Task: estimate the PET-OMAD-S (machine-learned potential) result for substitutional copper on the ruthenium site (Cu_{Ru}) (site 3 of 3) in Ca2Ru3CoB4 [P-4m2] (1 out of 12).
Answer: substitution energy 0.39 eV

Q: What does DFT-PBEsol give for CsPbIBr2 [Cmc21]?
A: The formation enthalpy is -1.34 eV per atom.

Task: estimate the DFT-PBEsol result for a (101)-oriented Ta3WMo2 surface [P4/mmm] (slab thickness = 9.1 Å).
Answer: vacuum work function 3.93 eV

Q: What does hybrid DFT (HSE06) give for V3Rh5 [Amm2] (remark: doubtful: a missing or small moment may come from starting with too little spin, or none)?
A: The DOS near EF (about ±0.4 eV) is 0.698 states/eV per atom.